Task: estimate the DFT-PBEsol result for HfZrNb2O8 (I-42m, no. 121) (remark: doubtful).
Answer: density of states within about 0.4 eV of the Fermi level 0.508 states/eV per atom

Q: What does DFT-PBEsol give for a sheet of NbSe2 (under +0.5% of biaxial strain in its plane)?
A: The density of states within about 0.4 eV of the Fermi level is 0.710 states/eV per atom.

Q: What does GFN1-xTB (tight binding) give for Mo-site vanadium in TiMoS4 (P-6m2, no. 187) (substituted fraction x = 1/4)?
A: The density of states within about 0.4 eV of the Fermi level is 0.674 states/eV per atom.

Q: What does DFT (LDA) give for a neutral Ge vacancy in Si2CGe (R3m) (28-atom cell)?
A: The density of states within about 0.4 eV of the Fermi level is 0.146 states/eV per atom.